Relaxed structures from a DFT study of interstitial V at the Lomer edge dislocation in Si (Fd-3m)

They can include metastable forms and reference structures, such as a clean host or a free molecule. Learned potentials proposed many of the starting structures, and made any amorphous part.

The defect in the dipole's cell (Si560V, net moment 1 μB), relaxed in r2SCAN:
561
Lattice="19.118 -19.3038 -1.9265 19.1181 19.3038 1.9234 0 0 15.3992" pbc="T T T"
Si 19.263 -17.216 -0.002
Si 17.473 -15.798 -0.001
Si 21.255 -15.839 -0.002
Si 15.894 -11.676 -0.001
Si 19.632 -11.727 -0.002
Si 23.471 -11.724 -0.003
Si 12.125 -11.554 -0.001
Si 25.448 -10.364 -0.003
Si 10.193 -10.29 -0.001
Si 14.049 -10.29 -0.001
Si 17.782 -10.313 -0.002
Si 21.553 -10.336 -0.002
Si 8.27 -6.47 -0.001
Si 12.11 -6.469 -0.001
Si 15.82 -6.307 -0.002
Si 19.522 -6.191 -0.003
Si 23.385 -6.165 -0.004
Si 27.33 -6.045 -0.008
Si 31.259 -6.028 -0.004
Si 10.19 -5.235 -0.001
Si 6.487 -5.02 -0.001
Si 13.893 -5.02 -0.001
Si 17.571 -4.812 -0.002
Si 21.385 -4.803 -0.002
Si 25.273 -4.739 -0.004
Si 33.305 -4.713 0.013
Si 29.278 -4.584 -0.005
Si 9.002 -1.242 -0.002
Si 11.383 -1.242 -0.001
Si 5.414 -0.759 -0.002
Si 14.973 -0.761 -0.002
Si 1.545 -0.696 -0.004
Si 18.844 -0.705 -0.002
Si 22.716 -0.664 -0.002
Si 31.924 -0.647 0.047
Si 36.002 -0.615 -0.01
Si 26.655 -0.543 -0.004
Si 18.888 -18.537 1.927
Si 17.602 -14.462 1.932
Si 21.409 -14.477 1.927
Si 19.547 -13.086 1.929
Si 23.406 -13.122 1.925
Si 15.831 -12.99 1.922
Si 10.192 -9.01 1.924
Si 14.047 -9.006 1.924
Si 17.779 -8.979 1.924
Si 21.548 -8.948 1.924
Si 25.443 -8.932 1.923
Si 29.307 -8.922 1.923
Si 8.259 -7.745 1.924
Si 12.122 -7.744 1.924
Si 15.889 -7.619 1.924
Si 19.622 -7.557 1.923
Si 23.464 -7.564 1.923
Si 27.366 -7.483 1.923
Si 10.191 -3.99 1.924
Si 6.583 -3.719 1.924
Si 13.8 -3.719 1.924
Si 17.378 -3.456 1.923
Si 21.194 -3.434 1.923
Si 25.116 -3.346 1.922
Si 33.345 -3.291 1.922
Si 29.18 -3.137 1.924
Si 8.504 -2.474 1.924
Si 11.879 -2.475 1.924
Si 4.991 -2.091 1.925
Si 15.394 -2.094 1.923
Si 19.185 -2.049 1.923
Si 23.029 -2.02 1.923
Si 31.392 -1.996 1.922
Si 35.755 -1.995 1.921
Si 26.991 -1.901 1.923
V 33.936 -0.565 1.918
Si 7.947 1.9 1.924
Si 12.449 1.899 1.924
Si 3.958 2.03 1.925
Si 16.45 2.026 1.924
Si 20.31 2.058 1.923
Si 24.11 2.1 1.923
Si 34.631 2.182 1.923
Si 31.03 2.445 1.922
Si 27.646 2.47 1.922
Si 10.197 3.115 1.924
Si 14.344 3.346 1.924
Si 6.056 3.351 1.924
Si 18.292 3.441 1.924
Si 22.122 3.463 1.924
Si 25.718 3.715 1.923
Si 32.939 3.712 1.922
Si 29.345 3.975 1.922
Si 8.257 7.488 1.924
Si 12.129 7.488 1.924
Si 16.034 7.575 1.924
Si 19.877 7.567 1.924
Si 23.613 7.624 1.923
Si 27.382 7.744 1.923
Si 10.192 8.931 1.924
Si 14.053 8.94 1.924
Si 17.952 8.962 1.925
Si 21.723 8.986 1.923
Si 25.458 9.009 1.923
Si 23.677 12.997 1.923
Si 19.973 13.109 1.92
Si 16.08 13.152 1.931
Si 18.098 14.485 1.904
Si 21.924 14.493 1.924
Si 15.893 -11.677 3.848
Si 12.126 -11.556 3.848
Si 25.449 -10.364 3.849
Si 10.193 -10.292 3.849
Si 14.048 -10.291 3.849
Si 17.781 -10.314 3.849
Si 8.269 -6.47 3.849
Si 12.11 -6.469 3.849
Si 15.82 -6.306 3.849
Si 19.522 -6.191 3.849
Si 23.385 -6.165 3.85
Si 31.259 -6.028 3.849
Si 10.189 -5.235 3.849
Si 6.486 -5.02 3.849
Si 13.893 -5.02 3.849
Si 17.571 -4.812 3.848
Si 21.385 -4.803 3.848
Si 25.273 -4.739 3.849
Si 33.305 -4.713 3.83
Si 9.002 -1.241 3.849
Si 11.383 -1.241 3.849
Si 14.973 -0.761 3.848
Si 18.844 -0.705 3.849
Si 22.716 -0.664 3.849
Si 31.925 -0.643 3.798
Si 26.655 -0.543 3.849
Si 12.839 0.548 3.849
Si 7.548 0.55 3.849
Si 16.781 0.673 3.849
Si 20.654 0.714 3.848
Si 28.139 1.229 3.845
Si 30.531 1.205 3.842
Si 10.195 4.576 3.849
Si 14.218 4.744 3.849
Si 18.111 4.812 3.848
Si 21.929 4.819 3.848
Si 25.613 5.02 3.845
Si 33.02 5.026 3.84
Si 29.322 5.229 3.843
Si 8.235 6.041 3.85
Si 12.156 6.04 3.849
Si 16.109 6.172 3.849
Si 19.976 6.199 3.848
Si 23.685 6.309 3.847
Si 27.399 6.465 3.845
Si 31.236 6.474 3.846
Si 21.72 10.324 3.848
Si 25.455 10.294 3.848
Si 14.049 10.376 3.849
Si 17.948 10.354 3.849
Si 16.028 11.741 3.849
Si 19.873 11.745 3.848
Si 23.611 11.683 3.848
Si 12.123 11.829 3.849
Si 18.361 15.809 3.848
Si 22.124 15.851 3.849
Si 20.319 17.266 3.848
Si 19.223 -17.222 3.861
Si 17.407 -15.826 3.851
Si 21.231 -15.844 3.854
Si 19.634 -11.726 3.854
Si 23.471 -11.724 3.85
Si 21.554 -10.335 3.851
Si 27.329 -6.046 3.854
Si 29.277 -4.585 3.851
Si 5.413 -0.759 3.851
Si 1.544 -0.696 3.853
Si 35.999 -0.614 3.853
Si 3.61 0.679 3.85
Si 24.526 0.768 3.85
Si 34.169 0.863 3.86
Si 6.175 4.748 3.85
Si 18.85 -18.585 5.771
Si 17.582 -14.475 5.778
Si 21.402 -14.482 5.778
Si 19.535 -13.098 5.775
Si 23.401 -13.125 5.775
Si 15.824 -12.989 5.773
Si 10.191 -9.011 5.774
Si 14.046 -9.007 5.774
Si 17.778 -8.979 5.774
Si 21.548 -8.947 5.775
Si 25.442 -8.933 5.776
Si 29.306 -8.925 5.774
Si 8.259 -7.746 5.774
Si 12.122 -7.745 5.774
Si 15.888 -7.619 5.774
Si 19.622 -7.557 5.774
Si 23.465 -7.564 5.775
Si 27.364 -7.487 5.777
Si 10.19 -3.99 5.774
Si 6.58 -3.719 5.774
Si 13.801 -3.718 5.774
Si 17.384 -3.455 5.773
Si 21.209 -3.432 5.773
Si 25.155 -3.34 5.772
Si 33.465 -3.345 5.768
Si 29.296 -3.122 5.773
Si 8.502 -2.474 5.774
Si 11.879 -2.475 5.774
Si 4.984 -2.094 5.774
Si 15.397 -2.094 5.773
Si 19.193 -2.049 5.773
Si 23.05 -2.017 5.773
Si 35.558 -2 5.753
Si 27.05 -1.895 5.772
Si 31.555 -1.929 5.757
Si 7.941 1.9 5.775
Si 12.448 1.899 5.774
Si 3.943 2.03 5.776
Si 16.448 2.026 5.774
Si 20.306 2.058 5.773
Si 24.103 2.101 5.774
Si 34.526 2.129 5.813
Si 27.629 2.469 5.764
Si 31.006 2.456 5.765
Si 10.194 3.115 5.774
Si 6.048 3.35 5.775
Si 14.342 3.346 5.774
Si 18.289 3.441 5.774
Si 22.117 3.464 5.774
Si 25.707 3.718 5.77
Si 32.909 3.731 5.767
Si 29.322 3.98 5.766
Si 8.257 7.488 5.775
Si 12.129 7.488 5.774
Si 16.034 7.575 5.774
Si 19.877 7.567 5.773
Si 23.614 7.623 5.771
Si 27.383 7.742 5.77
Si 10.192 8.932 5.774
Si 14.054 8.94 5.774
Si 17.952 8.962 5.773
Si 21.723 8.986 5.772
Si 25.459 9.008 5.772
Si 23.677 12.996 5.773
Si 19.973 13.108 5.777
Si 16.08 13.152 5.767
Si 18.098 14.485 5.792
Si 21.924 14.493 5.773
Si 19.2 -17.245 7.698
Si 21.217 -15.86 7.697
Si 17.391 -15.839 7.698
Si 15.891 -11.676 7.699
Si 19.627 -11.731 7.698
Si 23.47 -11.724 7.698
Si 12.123 -11.557 7.698
Si 25.447 -10.365 7.699
Si 10.192 -10.292 7.699
Si 14.046 -10.291 7.699
Si 17.779 -10.314 7.698
Si 21.551 -10.339 7.698
Si 8.27 -6.47 7.699
Si 12.111 -6.469 7.698
Si 15.822 -6.305 7.698
Si 19.525 -6.19 7.698
Si 23.392 -6.161 7.698
Si 27.343 -6.037 7.699
Si 31.269 -6.034 7.696
Si 10.19 -5.236 7.699
Si 6.487 -5.02 7.699
Si 13.894 -5.019 7.699
Si 17.573 -4.811 7.698
Si 21.39 -4.802 7.698
Si 25.284 -4.736 7.698
Si 33.334 -4.739 7.695
Si 29.303 -4.577 7.698
Si 9 -1.241 7.699
Si 11.382 -1.241 7.699
Si 5.409 -0.761 7.699
Si 14.973 -0.761 7.698
Si 1.539 -0.703 7.699
Si 18.845 -0.705 7.698
Si 22.718 -0.664 7.698
Si 35.904 -0.664 7.691
Si 31.947 -0.562 7.683
Si 26.661 -0.545 7.697
Si 7.544 0.549 7.699
Si 12.839 0.548 7.699
Si 3.603 0.674 7.699
Si 16.781 0.672 7.698
Si 20.655 0.714 7.698
Si 24.527 0.767 7.698
Si 34.084 0.752 7.703
Si 28.12 1.243 7.695
Si 30.502 1.236 7.696
Si 10.194 4.576 7.699
Si 6.171 4.747 7.7
Si 14.217 4.745 7.699
Si 18.11 4.812 7.698
Si 21.927 4.82 7.698
Si 25.611 5.02 7.695
Si 33.016 5.025 7.699
Si 29.317 5.228 7.693
Si 8.232 6.041 7.699
Si 12.155 6.04 7.699
Si 16.108 6.172 7.699
Si 19.975 6.2 7.698
Si 23.682 6.31 7.697
Si 27.396 6.466 7.695
Si 31.231 6.472 7.696
Si 21.723 10.32 7.699
Si 25.456 10.292 7.697
Si 14.049 10.375 7.699
Si 17.947 10.356 7.695
Si 16.025 11.745 7.693
Si 19.877 11.741 7.701
Si 23.612 11.682 7.697
Si 12.12 11.824 7.697
Si 22.113 15.849 7.698
Si 18.281 15.884 7.695
Si 20.304 17.259 7.696
Si 18.85 -18.585 9.624
Si 17.582 -14.475 9.617
Si 21.401 -14.483 9.617
Si 19.535 -13.098 9.62
Si 23.399 -13.127 9.619
Si 15.824 -12.989 9.623
Si 10.192 -9.011 9.624
Si 14.047 -9.007 9.623
Si 17.779 -8.978 9.623
Si 21.55 -8.946 9.62
Si 25.446 -8.93 9.622
Si 29.31 -8.924 9.622
Si 8.26 -7.746 9.624
Si 12.122 -7.744 9.624
Si 15.889 -7.618 9.623
Si 19.623 -7.557 9.622
Si 23.467 -7.563 9.621
Si 27.37 -7.483 9.622
Si 10.191 -3.989 9.624
Si 6.58 -3.719 9.624
Si 13.802 -3.718 9.623
Si 17.385 -3.455 9.623
Si 21.211 -3.432 9.623
Si 25.158 -3.339 9.622
Si 33.457 -3.345 9.622
Si 29.305 -3.117 9.623
Si 8.502 -2.474 9.623
Si 11.879 -2.475 9.624
Si 4.983 -2.095 9.624
Si 15.398 -2.094 9.623
Si 19.194 -2.049 9.623
Si 23.052 -2.017 9.623
Si 35.563 -2.018 9.621
Si 27.054 -1.894 9.622
Si 31.558 -1.903 9.622
Si 7.938 1.899 9.624
Si 12.447 1.899 9.624
Si 3.939 2.027 9.624
Si 16.448 2.026 9.623
Si 20.306 2.058 9.623
Si 24.103 2.101 9.623
Si 34.522 2.1 9.621
Si 27.624 2.476 9.622
Si 31.002 2.468 9.622
Si 10.193 3.114 9.623
Si 6.044 3.348 9.623
Si 14.342 3.346 9.624
Si 18.289 3.441 9.623
Si 22.116 3.464 9.623
Si 25.702 3.721 9.622
Si 32.92 3.719 9.621
Si 29.316 3.987 9.622
Si 8.256 7.487 9.625
Si 12.129 7.487 9.624
Si 16.034 7.575 9.623
Si 19.876 7.568 9.622
Si 23.614 7.622 9.623
Si 27.383 7.74 9.623
Si 10.191 8.93 9.624
Si 14.054 8.939 9.623
Si 17.951 8.964 9.621
Si 21.724 8.986 9.624
Si 25.459 9.007 9.623
Si 23.678 12.996 9.622
Si 16.106 13.139 9.623
Si 19.97 13.116 9.621
Si 18.104 14.506 9.62
Si 21.925 14.491 9.622
Si 19.223 -17.223 11.535
Si 17.408 -15.826 11.544
Si 21.231 -15.845 11.542
Si 15.892 -11.677 11.549
Si 19.633 -11.727 11.542
Si 23.47 -11.725 11.543
Si 12.126 -11.556 11.548
Si 25.448 -10.366 11.544
Si 10.193 -10.292 11.549
Si 14.048 -10.291 11.548
Si 17.781 -10.315 11.547
Si 21.554 -10.336 11.543
Si 8.27 -6.47 11.549
Si 12.111 -6.469 11.548
Si 15.822 -6.306 11.548
Si 19.525 -6.19 11.547
Si 23.392 -6.162 11.546
Si 27.343 -6.038 11.546
Si 31.269 -6.034 11.549
Si 10.19 -5.235 11.549
Si 6.487 -5.02 11.549
Si 13.894 -5.019 11.548
Si 17.573 -4.812 11.547
Si 21.39 -4.802 11.547
Si 25.283 -4.737 11.547
Si 33.334 -4.739 11.549
Si 29.302 -4.578 11.547
Si 9 -1.241 11.548
Si 11.382 -1.241 11.549
Si 5.409 -0.761 11.549
Si 14.974 -0.761 11.548
Si 1.539 -0.704 11.549
Si 18.845 -0.706 11.548
Si 22.718 -0.664 11.548
Si 26.661 -0.545 11.548
Si 7.544 0.549 11.549
Si 12.839 0.548 11.548
Si 3.603 0.674 11.549
Si 16.781 0.672 11.548
Si 20.655 0.714 11.548
Si 24.527 0.767 11.548
Si 34.084 0.752 11.539
Si 28.12 1.243 11.548
Si 30.502 1.236 11.548
Si 10.194 4.576 11.548
Si 6.171 4.746 11.547
Si 14.217 4.745 11.549
Si 18.11 4.812 11.548
Si 21.926 4.821 11.548
Si 25.611 5.02 11.55
Si 33.016 5.025 11.545
Si 8.232 6.039 11.548
Si 12.155 6.039 11.548
Si 16.108 6.173 11.549
Si 19.973 6.201 11.548
Si 23.683 6.309 11.549
Si 27.396 6.466 11.55
Si 31.231 6.472 11.547
Si 21.72 10.325 11.548
Si 25.456 10.293 11.548
Si 14.054 10.374 11.549
Si 17.953 10.352 11.549
Si 16.035 11.737 11.549
Si 19.874 11.749 11.548
Si 23.612 11.682 11.547
Si 12.128 11.825 11.549
Si 22.114 15.848 11.548
Si 18.287 15.872 11.548
Si 20.305 17.256 11.548
Si 35.904 -0.664 11.551
Si 31.947 -0.562 11.561
Si 29.317 5.228 11.552
Si 34.527 2.13 13.429
Si 18.889 -18.537 13.469
Si 17.601 -14.463 13.464
Si 21.409 -14.477 13.468
Si 19.546 -13.086 13.467
Si 23.405 -13.123 13.47
Si 15.83 -12.99 13.474
Si 10.192 -9.01 13.473
Si 14.047 -9.007 13.473
Si 17.779 -8.979 13.472
Si 21.548 -8.949 13.47
Si 25.442 -8.934 13.469
Si 29.305 -8.925 13.47
Si 8.259 -7.745 13.474
Si 12.122 -7.744 13.473
Si 15.889 -7.619 13.473
Si 19.622 -7.558 13.471
Si 23.464 -7.566 13.47
Si 27.364 -7.488 13.468
Si 10.19 -3.989 13.473
Si 6.58 -3.719 13.473
Si 13.802 -3.718 13.473
Si 17.384 -3.456 13.472
Si 21.209 -3.432 13.472
Si 25.154 -3.34 13.472
Si 33.464 -3.345 13.476
Si 29.296 -3.123 13.471
Si 8.502 -2.474 13.473
Si 11.879 -2.475 13.473
Si 4.984 -2.094 13.474
Si 15.397 -2.094 13.473
Si 19.193 -2.049 13.473
Si 23.05 -2.018 13.472
Si 35.558 -1.999 13.49
Si 27.05 -1.896 13.472
Si 31.554 -1.93 13.487
Si 7.941 1.9 13.473
Si 12.448 1.899 13.473
Si 3.943 2.03 13.472
Si 16.448 2.026 13.473
Si 20.306 2.058 13.473
Si 24.103 2.101 13.472
Si 27.629 2.469 13.479
Si 31.006 2.455 13.481
Si 10.194 3.115 13.473
Si 6.048 3.349 13.472
Si 14.342 3.347 13.473
Si 18.289 3.441 13.473
Si 22.116 3.464 13.472
Si 25.707 3.718 13.475
Si 32.909 3.731 13.476
Si 29.322 3.979 13.479
Si 8.257 7.487 13.472
Si 12.129 7.487 13.473
Si 16.035 7.575 13.474
Si 19.876 7.568 13.474
Si 23.614 7.623 13.473
Si 27.383 7.742 13.474
Si 10.191 8.929 13.472
Si 14.054 8.939 13.474
Si 17.952 8.963 13.476
Si 21.724 8.986 13.472
Si 25.459 9.008 13.473
Si 23.678 12.996 13.472
Si 16.106 13.139 13.474
Si 19.97 13.117 13.475
Si 18.103 14.506 13.476
Si 21.924 14.491 13.473
Si 7.548 0.55 15.398
Si 12.839 0.548 15.398
Si 3.611 0.679 15.398
Si 16.781 0.672 15.397
Si 20.654 0.714 15.397
Si 24.526 0.768 15.396
Si 34.176 0.867 15.383
Si 28.14 1.228 15.399
Si 30.532 1.203 15.402
Si 10.195 4.576 15.398
Si 6.175 4.747 15.397
Si 14.218 4.744 15.399
Si 18.111 4.812 15.398
Si 21.929 4.819 15.398
Si 25.613 5.02 15.399
Si 33.02 5.026 15.403
Si 29.322 5.23 15.401
Si 8.235 6.041 15.398
Si 12.156 6.04 15.398
Si 16.109 6.172 15.399
Si 19.976 6.199 15.398
Si 23.684 6.31 15.398
Si 27.399 6.465 15.399
Si 31.235 6.474 15.397
Si 21.722 10.321 15.397
Si 25.455 10.294 15.398
Si 14.049 10.375 15.399
Si 17.946 10.356 15.402
Si 16.025 11.744 15.404
Si 19.876 11.742 15.395
Si 23.611 11.683 15.397
Si 12.119 11.824 15.401
Si 22.113 15.85 15.398
Si 18.281 15.884 15.401
Si 20.304 17.26 15.399
